D022-TiGa$_3$(100) surface, 9.5-Å-thick slab
functional: PBE
electron work function: 4.36 eV

Ru2Pt (space group Immm)
functional: PBE
unit cell dimension a: 2.725 Å
b: 3.820 Å
cell parameter along the c axis: 8.271 Å
mass per unit volume: 15.32 g/cm^3
average nearest-neighbor distance ⟨d$_{NN}$⟩: 2.659 Å
shortest interatomic contact: 2.648 Å

PdSeS(010) surface (space group #19), 8.6-Å-thick slab
functional: PBEsol
specific surface energy: 0.62 J/m2

TaMoS$_4$ (space group #187), chlorine dopant on a sulfur site (next to 3 Mo), 1/16 substitution
functional: LDA
remark: doubtful: it includes the strain energy of another functional's geometry
energy of substitution: 0.45 eV

InGaAlP$_3$ (space group #8)
functional: r2SCAN
shortest interatomic contact: 2.360 Å

TiSSe (space group #156), two-dimensional structure, 2-layer-thick film
functional: PBEsol
remark: doubtful
electron work function: 5.49 eV

ordered Mg$_{0.5}$Cd$_{0.5}$S (space group #123), iodine dopant on a sulfur site (next to 2 Cd and 4 Mg), 1/16 substitution
functional: PET-OMat-S (machine-learned potential)
energy of substitution: 1.41 eV

As2Te3 (space group C2/m), sheet, 4 layers
functional: PBEsol+D3
E$_{vac}$ − E$_{VBM}$: 4.73 eV